MnCa$_{2}$O$_{4}$ in Cmce was studied in r²SCAN + SOC, where its orbital moments (spins along a, Mn) equals -0.015 μB and its orbital moments (spins along c, Mn) equals -0.014 μB.